Computed values

## α-cristobalite SiO2(101) surface with a single-silanol density of 4.9 nm⁻², reaction O-Sn(NMe2)3* + H2O + H2O → O-Sn(NMe2)2(OH)* + HNMe2 + H2O (co-reactant's ligand exchange; following O-H* + Sn(NMe2)4 → O-Sn(NMe2)3* + HNMe2; the grafted Sn is bonded to one O of the surface), 1.63 nm² cell
ωB97M-V//r²SCAN+rVV10 results
remark: not checked against measurements
pre-reaction co-adsorption energy of both molecules, negative for binding: -1.13 eV
reaction energy from separated reactants to separated products: -0.17 eV
overall reaction energy at the best site found, separated reactants to separated products: -0.29 eV
reaction energy from separated reactants to adsorbed products, before desorption: -1.56 eV
total desorption energy of the two gaseous products: 1.39 eV

## Si(111) surface with each topmost Si atom bonded to one H atom, etch step (*Si)GeHCl2 + HF(g) + H2O(g) → *SiH + GeHCl2F(g) + H2O(g) (HF breaking the last Ge-Si back bond, with H2O as the proton's relay), 1.15 nm² cell
HSE06-D3(BJ)//r²SCAN+rVV10 with a ωB97M-V cluster correction results
remark: not checked against measurements
E_coads (both molecules before reaction, negative when bound): -0.76 eV
reaction energy from separated reactants to separated products: 0.15 eV
reaction energy from separated reactants to adsorbed products: -0.40 eV
total desorption energy of the two gaseous products: 0.55 eV

## beta-Si3N4 (0001) surface bearing 6.0 NH2 and 6.0 NH per nm², etch step (*N)2(*NH)SiF + H2O(g) + H2O(g) → (*N)2SiF(OH)···*NH2 + H2O(g) (H2O adding across the Si-N back bond (to *NH), with a second H2O as the proton's relay), 1.50 nm² cell
RPBE//r²SCAN+rVV10 results
remark: not checked against measurements
E_coads of both molecules before reaction (negative if bound): -0.35 eV
reaction energy from the separated reactants to the separated products: 1.24 eV
reaction energy from the separated reactants to the adsorbed products, before desorption: 1.12 eV
E_des of the gaseous product: 0.11 eV